Q: What does ωB97M-V/C-PCM//B3LYP-D4 give for hydrolysis of the Si–O bond in the SiO2 cluster model SiF3-OSiH3 by H2O in aqueous solution (neat H₂O, 4 added explicit H₂O, associative route other than the lowest-lying one located) (remark: this method missed its lab check)?
A: The Gibbs energy of activation at 25 °C taken as the largest increase from the reactants or any preceding minimum is 39.1 kJ/mol.

Task: estimate the r²SCAN+rVV10 result for Al diffusion along the coincidence interface of Cu(111) with two sheets of graphene (lattice-matched at 12:13 surface cells with a 16.1° twist, mismatch strain of -1.5% and -1.5% taken up by graphene) (remark: the same calculation in r2SCAN missed its lab check; an idealized interface).
Answer: energy of substitutional Al relative to the lowest-energy Al configuration there 0.00 eV, energy of the Al_Cu–V_Cu pair relative to the most stable Al state there 0.96 eV and energy difference between the Al interstitial or interstitialcy and the most stable state of Al there 0.92 eV

Q: What does PBEsol on HSE06 geometries give for Si on Al's site next to Y on Al's site in α-Al2O3 (R-3c) (charge 0, spin 1/2, about C3 symmetry, nucleus: O with 1 Si at 1.71 Å and 3 Al at 1.90 to 2.11 Å, 1.71 Å from the atom with the most spin, mean of 3 alike) (remark: this charge is never the stable one; the sign means little, as η is near 1)?
A: The oxygen-17 quadrupole coupling constant (QCC) is -3.09 MHz.

Q: What does r²SCAN give for the L12 Al3Sc(111) / 4 atomic planes of Mo2N (fcc metal with ordered N in half of its octahedral holes)(001) / L12 Al3Sc(111) junction (listed from the bottom up, matched at 3:5:3 surface cells, strained by up to 2.6%, close-packed rows parallel, the two leads twinned) (remark: this method missed its lab check; an idealized interface)?
A: The work of adhesion of the top Al3Sc on Mo2N is 2.46 J/m2.